Simulation summary

monoclinic Hf3Zr2C2N3 (Cm), Va(Zr) (q = 0) defect (next to 6 N), 30-atom supercell, referenced to the pure elements; DFT-PBEsol; formation energy: 3.90 eV
tetragonal InAlP2 (P-4m2), P(In) (q = 0) defect, 32-atom supercell, referenced to the pure elements; DFT-r2SCAN; formation energy: 2.76 eV
cubic Sc2AgGa (Fm-3m), Ag(Sc) (q = 0) defect, 32-atom supercell, referenced to the pure elements; DFT-r2SCAN; formation energy: 1.18 eV
tetragonal Mo6PtNi (P4/mmm), Va(Ni) (q = 0) defect, 32-atom supercell, referenced to the pure elements; AM05 (remark: doubtful: it includes the strain energy of another functional's geometry); formation energy: 3.29 eV